Simulation summary

RPBE//r2SCAN+rVV10 predicts that the etch step (*Si)2SiBr2 + HBr(g) → (*Si)SiBr3 + *SiH (HBr breaking the Si-Si back bond; once the site has reacted with 1 Br2) on Si(100)-(2×1), with one Br on each dimer atom (1.18 nm² cell) (remark: not checked against measurements; includes the strain of a crowded layer; one ligand starts as a bridge to another atom) has an adsorption energy E_ads prior to reaction, with negative values for exothermic adsorption of 0.03 eV.